DFT results

Task: estimate the PBEsol result for Ir substituting for Co (8-fold site) in Co4Ga3Ge (P4/mmm) (1 in 16) (remark: doubtful: the average over energy may be far from the value at the Fermi level itself, and can even change the other way).
Answer: near-E$_F$ spin polarization 11.24 %

Q: What does r²SCAN+rVV10 give for a neutral native As interstitial in MnZnAsO (P4mm) (32 atoms per supercell)?
A: The near-E$_F$ spin polarization is 16.58 %, the total magnetic moment per cell is 0.946 μ_B and the maximum atom-resolved spin moment is 4.064 μ_B.

Q: What does r2SCAN give for Mn$_2$Sc$_2$CSi$_2$ (I4/mmm)?
A: The near-E$_F$ spin polarization is 4.25 % and the maximum atom-resolved spin moment is 1.007 μ_B.

Task: estimate the r²SCAN+rVV10 result for the (110) surface of Zr4MnRh3 (P4/mmm) (6.8 Å film).
Answer: near-E$_F$ spin polarization -24.34 % and maximum atom-resolved spin moment 3.691 μ_B

Q: What does PBEsol give for Al replacing Co in CsCl-type FeCo (1 in every 16 substituted)?
A: The near-E$_F$ spin polarization is -63.78 %, the total magnetic moment per cell is 69.05 μ_B and the maximum atom-resolved spin moment is 2.719 μ_B.

Task: estimate the PBEsol result for the (110) surface of ErS (Fm-3m) (9.7 Å film) (remark: not the ground state).
Answer: near-E$_F$ spin polarization -94.22 % and maximum atom-resolved spin moment 2.439 μ_B

Task: estimate the r2SCAN result for a sheet of RhMn3Te8 (R-3m) (1 layer) (remark: doubtful).
Answer: near-E$_F$ spin polarization 47.72 %

Q: What does PBEsol give for a neutral H interstitial in Ba6Os2N6O (R-3) (30-atom cell) (remark: doubtful: the cells may be in different spin or electronic states, so their differences needn't come from the stated change)?
A: The near-E$_F$ spin polarization is 4.05 %, the total magnetic moment per cell is 0.775 μ_B and the maximum atom-resolved spin moment is 0.238 μ_B.

Task: estimate the r²SCAN+D3(BJ) result for a sheet of Hf2VS4Te2 (C2/m) (1 layer).
Answer: near-E$_F$ spin polarization 67.96 % and maximum atom-resolved spin moment 1.571 μ_B

Task: estimate the PBEsol result for TiFe2Al (P4/mmm) (remark: doubtful: the average over energy may be far from the value at the Fermi level itself, and can even change the other way).
Answer: near-E$_F$ spin polarization -39.00 %

Q: What does r²SCAN+rVV10 give for a two-dimensional structure of OsLi$_2$Cl$_6$ (R-3) (layer count 1)?
A: The near-E$_F$ spin polarization is -100 % and the maximum atom-resolved spin moment is 1.323 μ_B.

Task: estimate the vdW-DF-cx result for inverse Heusler CoMn$_2$Ge(110) (4.0 Å thick) (remark: doubtful: the run may have ended in a false, metastable or unconverged electronic or spin state).
Answer: near-E$_F$ spin polarization -37.60 %